Calculated properties

BiAsTeSe₂ in No. 160, temp. 300 K by r²SCAN+rVV10 => lattice thermal conductivity (a) 1.8 W/(m K), lattice thermal conductivity (b) 1.8 W/(m K), lattice thermal conductivity (c) 0.63 W/(m K)
Cu₂CdSnTeSe₃ in No. 8 by r²SCAN + SOC (remark: The undoped crystal's own electrons and holes change the coefficient by 10 μV/K or more up to 10¹⁹ per cm³ at 300 K, up to 10²⁰ at 600 K and up to 10²⁰ at 900 K, and the second set's often at heavier doping and lower temperature too. Those values, of which some even have their sign reversed, hang on the gap, and on giving electrons and holes the same relaxation time. r2SCAN usually makes a gap too narrow. HSE06 gives these bands a gap of 0.53 eV) => undoped conductivity over relaxation time (third, 300 K) 0.34 ×10¹⁸ per Ω m s, undoped conductivity over relaxation time (third, 600 K) 1.2 ×10¹⁸ per Ω m s, undoped conductivity over relaxation time (third, 900 K) 2.6 ×10¹⁸ per Ω m s
CaCo2Si2 in I4/mmm by r²SCAN => plasma energy (a) 3.7 eV, plasma energy (c) 4.9 eV
TaO(AsO₄) in No. 85 by r²SCAN => vibrational free energy (50 K) 77 meV/atom, vibrational free energy (100 K) 76 meV/atom, vibrational free energy (200 K) 67 meV/atom, vibrational free energy (298 K) 52 meV/atom, vibrational free energy (600 K) -29 meV/atom, vibrational free energy (1000 K) -191 meV/atom
RbNdW₂O₈ in No. 15, temp. 600 K by r²SCAN => lattice thermal conductivity (a) 1.7 W/(m K), lattice thermal conductivity (b) 1.4 W/(m K), lattice thermal conductivity (c) 1.9 W/(m K)
BiMgCo₃O₈ in No. 166, temp. 600 K by r²SCAN+U => frequency below which heat is carried (50%) 86 cm-1, frequency below which heat is carried (90%) 260 cm-1
Ca2WO5 in P21/c, electrons by r²SCAN + SOC => Seebeck coefficient at 900 K (doping 1e+18 per cm³) -801 μV/K, Seebeck coefficient at 900 K (doping 1e+19 per cm³) -602 μV/K, Seebeck coefficient at 900 K (doping 1e+20 per cm³) -404 μV/K, Seebeck coefficient at 900 K (doping 1e+21 per cm³) -204 μV/K
AuSbO₄ in No. 9, temp. 300 K by r²SCAN => cubic forces at classical thermal displacements percent of harmonic 14, four phonon percent of heat carrying phonons scattering 17, tunnelling percent of conductivity 2
LaAuTe₂ in No. 57 by r²SCAN+rVV10 => rms displacement along one axis at 0 K (La) 0.039 Å, rms displacement along one axis at 0 K (Au) 0.043 Å, rms displacement along one axis at 0 K (Te) 0.039 Å
CaZr(BO₃)₂ in No. 148 by r²SCAN => mean on site force constant (Ca) 113 N/m, mean on site force constant (Zr) 358 N/m, mean on site force constant (B) 612 N/m, mean on site force constant (O) 321 N/m
SrZrSiO₅ in No. 15 by r²SCAN (remark: without LO-TO splitting) => highest zone-center phonon 957 cm⁻¹
Ba₂(C₃O₃N₃)(OCN) in No. 2, positive charge carriers (holes) by HSE06 + SOC (remark: The holes are so heavy that they may hop rather than move in bands, which the calculation assumes) => Seebeck coefficient at 300 K (doping 1e+18 per cm³) 740 μV/K, Seebeck coefficient at 300 K (doping 1e+19 per cm³) 542 μV/K, Seebeck coefficient at 300 K (doping 1e+20 per cm³) 343 μV/K, Seebeck coefficient at 300 K (doping 1e+21 per cm³) 138 μV/K
Mn(SO₄)₂ in No. 12 by r²SCAN+U+rVV10 => magnetic moment 0.00 μB per atom
alpha-Na₂PtO₃, temp. 300 K by r²SCAN => frequency below which heat is carried in 100 nm grains (50%) 93 cm-1, frequency below which heat is carried in 100 nm grains (90%) 197 cm-1
ordered CaTe₀.₈S₀.₂ in No. 71, positive charge carriers (holes) by r²SCAN + SOC => Seebeck coefficient at 300 K (doping 1e+18 per cm³) 385 μV/K, Seebeck coefficient at 300 K (doping 1e+19 per cm³) 199 μV/K, Seebeck coefficient at 300 K (doping 1e+20 per cm³) 73 μV/K, Seebeck coefficient at 300 K (doping 1e+21 per cm³) 24 μV/K
HfAl4C4 in P-3m1 by r²SCAN => vibrational free energy (50 K) 83 meV/atom, vibrational free energy (100 K) 82 meV/atom, vibrational free energy (200 K) 77 meV/atom, vibrational free energy (298 K) 65 meV/atom, vibrational free energy (600 K) -3 meV/atom, vibrational free energy (1000 K) -147 meV/atom